{"compound": "Cu", "space_group": "No. 225", "system": "atomic F adsorbate on the (111)-oriented surface, F at the A-type step, bound to 2 step-edge Cu, unreconstructed vicinal (557) surface, terrace width 12.4 Å, one F per 7.6 Å of step length", "method": "RPBE on rescaled PBEsol geometries", "remark": "not checked against measurements", "energy relative to its best terrace site [eV]": -0.40}
{"compound": "Mo", "space_group": "No. 229", "system": "atomic F adsorbate on the (110)-oriented surface, F bound to 3 terrace Mo midway between steps, F–F spacing 8.1 Å parallel to the steps, which run along [1-11] between 11.5 Å terraces on non-reconstructed vicinal (5 4 -1)", "method": "RPBE on rescaled PBEsol geometries", "remark": "not checked against measurements", "energy relative to its best terrace site [eV]": 0.01}
{"compound": "Ag", "space_group": "No. 225", "system": "atomic S adsorbate on the (111)-oriented surface, stepped (332) slab, no reconstruction, step type: B (close-packed, triangular microfacet), terrace width: 13.2 Å, line density: 1 S per 8.6 Å of step, site: step, S–Ag bonds: 1 foot + 2 edge + 2 terrace", "method": "r2SCAN+rVV10 on rescaled PBEsol geometries", "remark": "not checked against measurements", "energy relative to its best terrace site [eV]": -0.26}
{"compound": "Pt", "space_group": "No. 225", "system": "atomic H adsorbate on the (111)-oriented surface, step-bound H* with 2 Pt of the edge row in its first shell, 1 H* per 8.3 Å of close-packed B step (triangular microfacet), unreconstructed vicinal (332), 12.8 Å terraces", "method": "PBEsol", "remark": "not checked against measurements", "energy relative to its best terrace site [eV]": -0.04}
{"compound": "Ru", "space_group": "P63/mmc", "system": "adsorbed atomic H on the (0001) surface, unreconstructed, with the A step (close-packed, with a square microfacet), on the vicinal (01-19) surface with terraces 10.5 Å wide on average, between A and B steps in turn, one H per 8.1 Å of step, with H at the step, in an fcc hollow, bonded to 1 Ru of the step's edge and 2 Ru of the terrace", "method": "r2SCAN+rVV10 on rescaled PBEsol geometries", "remark": "not checked against measurements", "energy relative to its best terrace site [eV]": 0.06}